Simulation summary

Task: estimate the rev-vdW-DF2 result for an ordered monolayer of the sulfonic acid C10H5F17O3S (R-SO3H → RSO3* + H*, R = 1H,1H,2H,2H-perfluorodecyl, H* on a surface anion) on bare (001) surface of the monoclinic polymorph of ZrO₂ (1.86 molecules per nm², 1 per cell) (remark: this kind of calculation missed its lab check; such tilts were far too large; includes a rearrangement of the surface).
Answer: chain tilt with respect to the substrate normal 61 degrees

Q: What does rev-vdW-DF2 give for an ordered monolayer of the thiol C18H38S (R-SH → RS* + ½ H2, R = octadecyl) on adsorbate-free W(110) surface (3.54 molecules per nm², 1 per cell) (remark: this kind of calculation missed its lab check; such tilts were far too large)?
A: The chain tilt with respect to the substrate normal is 52 degrees.

Task: estimate the rev-vdW-DF2 result for an ordered monolayer of the alcohol C18H38O (R-OH → RO* + ½ H2, R = octadecyl) on bare NiAl(110) (4.33 molecules per nm², 1 per cell) (remark: this kind of calculation missed its lab check; such tilts were far too large).
Answer: chain tilt with respect to the substrate normal 41 degrees

Q: What does rev-vdW-DF2 give for an ordered monolayer of the amine C4H11N (R-NH2 → RNH2*, R = butyl) on adsorbate-free Nb(110) surface (4.34 molecules per nm², 1 per cell) (remark: this kind of calculation missed its lab check; such tilts were far too large)?
A: The chain tilt with respect to the substrate normal is 37 degrees.